Zn$_{2}$AgAu$_{2}$Sr (11-20) (P-3m1), film 8.9 angstroms in thickness / DFT (PBEsol) (remark: doubtful) / density of states within about 0.2 eV of the Fermi level 0.450 states/eV per atom
MgPtIn, (110) film, about 11 Å thick, with Pb for the outermost In / HSE06 hybrid DFT / density of states within about 0.2 eV of the Fermi level 0.411 states/eV per atom
AlGa$_{3}$SeTe$_{5}$ (Cm), As substituting for Te (As$_{\mathrm{Te}}$) (site 2 of 5), substitution level 1/15 / DFT-LDA (remark: doubtful: it includes the strain energy of another functional's geometry) / substitution energy 0.51 eV
Mo$_{3}$NbTa$_{2}$ (110) (P4/mmm), film 9.0 angstroms in thickness / DFT (PBEsol) / density of states within about 0.2 eV of the Fermi level 0.880 states/eV per atom
Sc3NiGa3Si2 (P31m), neutral Si vacancy, 27-atom cell, from the pure elements / HSE06 hybrid DFT (remark: doubtful: it includes the strain energy of another functional's geometry) / formation energy 1.25 eV
Pd$_{3}$Ru$_{3}$Ta$_{2}$ (Pmmm), Zn substituting for Pd (Zn$_{\mathrm{Pd}}$) (next to 2 Pd, 6 Ru and 4 Ta), substitution level 1/12 / r2SCAN meta-GGA / substitution energy 0.08 eV
ordered Hf$_{0.2}$Zr$_{0.8}$Zn (110) (P4/mmm), film 7.0 angstroms in thickness / HSE06 hybrid DFT (remark: doubtful: it includes the strain energy of another functional's geometry) / surface energy 1.87 J/m²
pyrite-type PbO$_{2}$ (001), film 10.8 angstroms in thickness / DFT-LDA (remark: doubtful: the gap is so narrow that the bands may be crossed or inverted) / calculated smallest direct gap 0.110 eV
Lu$_{2}$SiGeO$_{7}$ (Cm) / r2SCAN meta-GGA / formation energy -3.17 eV per atom
Co$_{7}$Fe (11-20) (P-6m2), film 6.1 angstroms in thickness / HSE06 hybrid DFT / spin polarisation near the Fermi level 11.64 % / largest spin moment on one atom 3.315 μB
B4PAsSb2 (R3m), (11-20) surface, 8.7 Å film / HISS (remark: doubtful: it includes the strain energy of another functional's geometry) / surface energy 1.37 J/m²
beta-W-type InNb$_{3}$ / r2SCAN meta-GGA / lattice constant a 5.307 Å; vs experiment: a = 5.303 Å (A15, high-pressure phase)
Zr$_{2}$La$_{2}$O$_{7}$ (Fd-3m) / DFT (PBEsol) / lattice constant a 10.74 Å; vs experiment: a = 10.805 Å (pyrochlore)
ordered PbS$_{0.25}$Se$_{0.75}$ (010) (C2/m), film 6.4 angstroms in thickness / DFT (PBEsol) / surface energy 0.56 J/m²
Y$_{8}$P$_{3}$Se$_{4}$S (R-3m), neutral native P interstitial (P$_{\mathrm{i}}$), calculated in a cell of 32 atoms / DFT (PBEsol) / density of states within about 0.4 eV of the Fermi level 0.264 states/eV per atom
In$_{3}$S$_{4}$ (P-1), P substituting for S (P$_{\mathrm{S}}$) (5-fold site), substitution level 1/20 / BEEF-vdW (remark: doubtful: the cells may differ in a second way, such as a distortion that only some of them made, so their differences needn't come from the stated change) / substitution energy 0.74 eV